InGa3Al2N6 (P-4m2) by SevenNet-l3i5 (machine-learned potential) => polycrystalline shear modulus in the Voigt-Reuss-Hill approximation 85.86 GPa, Hill-averaged Young's modulus 219.5 GPa, C11 315.5 GPa, C12 49.70 GPa, C13 132.9 GPa, C33 224.3 GPa
zinc-blende Si0.5Ge0.5 (F-43m) by Tersoff (force field) => alloy formation energy referenced to the Fd-3m phases of silicon and germanium 8.959 meV per atom
Hf4Tl2Sn (Cmmm) by PET-OMat-S (machine-learned potential) => V/N 22.5 Å3/atom
TaW2Mo (Cmm2) by DFT (PBEsol) => shear sound speed (polycrystalline) 2.771 km s⁻¹, elastic Debye temperature θD 365.7 K
β-Ge3N4 (P63/m), C substituting for N (site 1 of 2), 1 in 16 by DFT (PBE) => cell parameter a 8.185 Å, lattice parameter c 3.107 Å, average nearest-neighbor distance at the 3-coordinate dopant site 1.917 Å, atomic volume change ΔΩ/Ω0 1.242 %
InGa2PAs2 (P3m1), (11-20) facet, thickness t = 6.1 Å by PW91 (remark: doubtful: it includes the strain energy of another functional's geometry) => specific surface energy 0.54 J/m^2
tetragonal InTe (I4/mcm), (100) surface, 8.6 Å film by DFT (PBE) => VBM depth below vacuum 5.10 eV
La2SO6 (C2/c) by DFT (PBEsol) => mean S–neighbor distance (4 nearest neighbors) 1.490 Å